Simulation summary

Hg<sub>2</sub>CdMgSe<sub>4</sub> (P-1, No. 2), -1.2% biaxial strain in the (010) plane by LC-ωPBE → calculated VBM–CBM gap 6.59 eV
PbCsH (P2<sub>1</sub>/m, No. 11), on the lattice of CsSnH by HSE06 hybrid DFT → calculated VBM–CBM gap 0.92 eV
AgAuPd<sub>6</sub> (P4/mmm, No. 123) by HISS+SOC → calculated VBM–CBM gap 0.00 eV
GaAl3N2Sb2 (Pm) by sX-LDA → calculated VBM–CBM gap 0.00 eV